First-principles data

Fe7Co in Im-3m, double counting: fixed, bands: pbesol, kelvin: 600 by PBEsol+DMFT at 600 K with a fixed double counting => magnetic-ion contribution to the states at the poorer edge of the DMFT gap (0 if there is no gap or a wide band sets it) 0.00 %
Ba2CaSeO6 in Fm-3m by DFT (r2SCAN) => D_calc 5.89 g cm⁻³, signed distance to the hull of all other phases (positive above) -58 meV per atom, crystal binding energy relative to isolated atoms 4.95 eV/atom
Sc2GeTe4 in R-3m by r2SCAN+rVV10 => mass of tellurium liberated in step 1 relative to initial sample mass 19.0 %
Zr2GaN(21-30) slab in P6_3/mmc by DFT (r2SCAN) => surface energy σ 1.8 J/m2
AgCrSe2 in R3m by r2SCAN+rVV10 => formation energy -0.6 eV/atom
BaCd2Cl6 in P-31m by diffusion Monte Carlo on cohesion (with LDA's fixed nodes) => cohesive energy E_coh from diffusion quantum Monte Carlo 3.14 eV/atom
ZrMn2(11-22) slab in P6_3/mmc by DFT (r2SCAN) => vacuum work function 3.9 eV
SrLaMnTaO6 in Pc by r2SCAN+U => D_calc 6.99 g cm⁻³, signed distance to the hull of all other phases (positive above) -23 meV per atom
Sr2CuGaO3S in P4/nmm by DFT (r2SCAN) => mean atomic volume 15 Å^3/atom
Ruddlesden–Popper Sr3V2O7 in I4/mmm by hybrid DFT (HSE06) => E (HSE06) 214 GPa, elastic shear modulus μ at the HSE06 level 85 GPa, bulk modulus 145.5 GPa
Gd2Ni2Al in Immm by PBEsol+DMFT at 600 K with a fixed double counting, paramagnetic => DMFT gap in the paramagnetic phase 0.0 eV, mass renormalisation factor within DMFT 1.13, Sommerfeld constant per formula unit calculated within DMFT 8.7 mJ/(mol K²), maximum DMFT instantaneous local moment √⟨m_z²⟩ 1.01 Bohr magnetons, maximum persistent local magnetic moment along one axis in the paramagnetic state (DMFT) 0.03 Bohr magnetons
La2Ni4Zn5 in Fmmm, (133) surface, no spin by DFT (r2SCAN) => surface energy σ 1.2 J/m2
cubic PbZrO3 in Pm-3m, (100) surface by DFT (r2SCAN) => surface energy σ 0.7 J/m2
In24Sn5 in I4/m by DFT (r2SCAN) => magnetization M 0.0 Bohr magnetons per atom
CoSn8 in P-62m by DFT (r2SCAN) => formation energy 0.2 eV/atom
NdScO3 in Pnma by DFT (r2SCAN) (remark: 4f moments left out) => magnetization M 0.0 Bohr magnetons per atom